Simulation summary

When zirconium(IV) selenide (C2/m) (lattice fixed to that of ZrS2) is calculated with GGA-PBEsol, the theoretical band gap is 0.00 eV. When unstrained ZrSe2 (P-3m1) is measured, the optical gap is 1.2 eV (nominal composition, actually Se-deficient, optical measurements). When Rh2Ga2Ge (P-3m1) is calculated with r²SCAN, the energy of formation is -0.51 eV/atom. When NaBaAgSnS4 (I-4) (under 2 GPa pressure) is calculated with HSE, the theoretical band gap is 2.32 eV. When In4PBiSb2 (R3m) is calculated with rSCAN (remark: doubtful: it includes the strain energy of another functional's geometry), the energy of formation is -0.17 eV/atom. When ZrTeHBr (R3m) (on the lattice of ZrTeHI) is calculated with r2SCAN+D3(BJ), the theoretical band gap is 1.77 eV. When AuInTe2 (P1) (biaxially strained by +1.6% in the (001) plane, cell otherwise fixed) is calculated with r²SCAN (remark: doubtful), the mean electronic relative permittivity is 9.411 and the long-wavelength refractive index (mean over directions) is 3.068. Experiment gives AuInTe2 (amorphous) a refractive index of 3.8 (film, at 650 nm). When ZnSiPAs (I2_12_12_1) is calculated with HSE, the theoretical smallest direct gap is 1.891 eV. We ran r²SCAN on NiV2Te4 (C2/m) and found that its density is 7.485 g/cm³, its mean distance to the nearest neighbour is 2.624 Å, its lattice constant a is 13.89 Å, its lattice constant b is 3.646 Å, its lattice constant c is 6.604 Å and its β of the conventional cell is 117.1 °. When WRu3 (Pmmn) is calculated with GGA-PBEsol, the phonon-limited resistivity at 300 K is 24.1 μΩ cm. We ran SOGGA11 on WNb2Si2 (P4/mbm) and found that its energy of formation is -0.41 eV/atom. When zircon-type lutetium vanadate (I4_1/amd) (+2% [110] uniaxial strain, lateral dimensions fixed) is calculated with GGA-PBEsol, the energy relative to the unstrained cell is 2.798 meV/atom and the uniaxial stress, positive in tension is 3.482 GPa. When VIrPd (P6_3/mmc) (lattice fixed to that of VIrCo) is calculated with GGA-PBEsol, the density of states within about 0.2 eV of the Fermi level is 0.928 states/eV per atom. We ran HSE on CoIrGe2Si2 (R-3m) and found that its density of states within about 0.2 eV of the Fermi level is 0.270 states/eV per atom. When In4NPAs2 (R3m) is calculated with SevenNet-0 (machine-learned potential), the volume is 25.1 Å³/atom. When In4Al3NP6 (R3m) is calculated with r2SCAN+rVV10, the energy of formation is -0.36 eV/atom. When Na2HgTe2 (I4/mmm) is calculated with GW (G0W0@PBEsol), the onset of strong absorption (10 per μm) is 3.776 eV, the reflectance at 589 nm is 15.87 %, the refractive index at 589 nm is 2.324, the extinction coefficient at 589 nm is 0.000, the refractive index at 193 nm is 1.831 and the extinction coefficient at 193 nm is 1.391. We ran HSE on Sn3Ge4 (R-3m) and found that its theoretical band gap is 0.00 eV. When CsLuSe2 (P6_3/mmc) is calculated with rMS-RPBEl, the energy of formation is -1.64 eV/atom. When KRbLaAsSe4 (P2/m) is calculated with GGA-PBEsol, the volume is 29.7 Å³/atom. When Hf2CSn (R3m) is calculated with MACE-MPA-0 (machine-learned potential), the volume is 17.6 Å³/atom. We ran GGA-PBEsol on CaTiNbIr2 (I-4m2) and found that its resistivity times mean free path, ρλ (in the basal plane) is 18.61 10⁻¹⁶ Ω m², its resistivity times mean free path, ρλ (along c) is 15.68 10⁻¹⁶ Ω m², its Poisson's ratio (Hill average) is 0.358, its longitudinal speed of sound in a polycrystal is 4.732 km/s, its transverse speed of sound in a polycrystal is 2.226 km/s and its elastic Debye temperature is 276.5 K. When LiSr2AgO4 (P4/mmm) is calculated with PET-OMat-S+D3(BJ) (machine-learned potential), the shear modulus (Hill average) is 47.02 GPa, the Young's modulus (Hill average) is 120.6 GPa, the elastic constant C11 is 227.4 GPa, the elastic constant C12 is 56.50 GPa, the elastic constant C13 is 29.89 GPa and the elastic constant C33 is 160.0 GPa. When InSiS3 (P-31m) (-0.5% biaxial strain in the (0001) plane) is calculated with HSE06+D3, the lattice constant a is 6.157 Å, the lattice constant c is 6.716 Å, the density is 3.601 g/cm³, the mean distance to the nearest neighbour is 2.231 Å, the shortest distance from In to its first shell of neighbours is 2.653 Å and the longest distance from In to its first shell of neighbours is 2.653 Å. When Y3GaC (Pm-3m) is calculated with PET-OMat-S (machine-learned potential), the lowest optical phonon at the zone centre (negative if imaginary) is 83.30 cm⁻¹.